Calculated properties

Within DFT (r2SCAN), LiH2PO4 (Pna21) is found to have a nearest-neighbour bond length d(H–O) of 0.99 Å, a nearest-neighbour bond length d(P–O) of 1.50 Å and a nearest-neighbour bond length d(Li–O) of 1.93 Å.
Within DFT (r2SCAN), orthorhombic Ba₂P₂O₇ is found to have a nearest-neighbour bond length d(P–O) of 1.51 Å and a nearest-neighbour bond length d(Ba–O) of 2.60 Å.
Ni₂MgH₃ (Cmce) was studied in DFT (r2SCAN), where its nearest-neighbour bond length d(Ni–H) equals 1.64 Å and its nearest-neighbour bond length d(Mg–H) equals 2.23 Å.
ZrAg₄S₄ (I4̄2m) was studied in DFT (r2SCAN), where its nearest-neighbour bond length d(Zr–S) equals 2.43 Å and its nearest-neighbour bond length d(Ag–S) equals 2.55 Å.
Sb₄Se₃S₃ (Pmc2₁) was studied in r²SCAN+rVV10, where its nearest-neighbour bond length d(Sb–S) equals 2.53 Å and its nearest-neighbour bond length d(Sb–Se) equals 2.60 Å.
Within DFT (r2SCAN), CuDy₃SiS₇ (P6₃) is found to have a nearest-neighbour bond length d(Si–S) of 2.10 Å, a nearest-neighbour bond length d(Cu–S) of 2.22 Å and a nearest-neighbour bond length d(Dy–S) of 2.75 Å.
UNiBa₂O₆ (Fm3̄m) was studied in r²SCAN+U, where its nearest-neighbour bond length d(U–O) equals 2.08 Å, its nearest-neighbour bond length d(Ni–O) equals 2.10 Å and its nearest-neighbour bond length d(Ba–O) equals 2.95 Å.
Within DFT (r2SCAN), Fe₂Ba₂OS₂F₂ (I4/mmm) is found to have a nearest-neighbour bond length d(Fe–O) of 2.05 Å, a nearest-neighbour bond length d(Ba–F) of 2.61 Å and a nearest-neighbour bond length d(Fe–S) of 2.63 Å.
apatite-type V₃Ba₅O₁₂F was studied in DFT (r2SCAN), where its nearest-neighbour bond length d(V–O) equals 1.71 Å, its nearest-neighbour bond length d(Ba–F) equals 2.59 Å and its nearest-neighbour bond length d(Ba–O) equals 2.66 Å.
Within DFT (r2SCAN), Ba2Cu(AsO4)2 (C2/m) is found to have a nearest-neighbour bond length d(As–O) of 1.66 Å, a nearest-neighbour bond length d(Cu–O) of 1.94 Å and a nearest-neighbour bond length d(Ba–O) of 2.61 Å.
NaOCN (R3m) was studied in DFT (r2SCAN), where its nearest-neighbour bond length d(C–N) equals 1.18 Å, its nearest-neighbour bond length d(C–O) equals 1.22 Å and its nearest-neighbour bond length d(Na–N) equals 2.43 Å.
Al₂Ti (Cmmm) was studied in DFT (r2SCAN), where its Al–Al nearest-neighbor distance equals 2.71 Å and its nearest-neighbour bond length d(Ti–Al) equals 2.72 Å.
Within DFT (r2SCAN), MoSc₆O₁₂ (R3̄) is found to have a nearest-neighbour bond length d(Mo–O) of 1.92 Å and a nearest-neighbour bond length d(Sc–O) of 2.03 Å.
B2 InLa was studied in DFT (r2SCAN), where its nearest-neighbour bond length d(La–In) equals 3.43 Å.
Within r²SCAN+U, HgV₂P₄O₁₄ (P1̄) is found to have a nearest-neighbour bond length d(P–O) of 1.49 Å, a nearest-neighbour bond length d(V–O) of 1.94 Å and a nearest-neighbour bond length d(Hg–O) of 2.09 Å.
Within DFT (r2SCAN), La₂O₂CN₂ (P3̄m1) is found to have a nearest-neighbour bond length d(C–N) of 1.23 Å and a nearest-neighbour bond length d(La–O) of 2.40 Å.